formula  case  functional  remark  d(Rh–H) [Å]  minimum bond distance r_min(Rh–Rh) [Å]  longest Rh-Rh bond distance [Å]
clean Rh(111)  surface Rh atom (bonded to H and 9 Rh; 0.1 Å above the adsorbate-free surface's top heavy atom; one of 2 alike) beside the adsorbed product of the step C5H5* → C5H4* + H* (earlier: Cp is adsorbed alone), surface coverage 1.01 nm⁻²  r2SCAN+rVV10  the product may have lower forms  1.88  2.64  2.74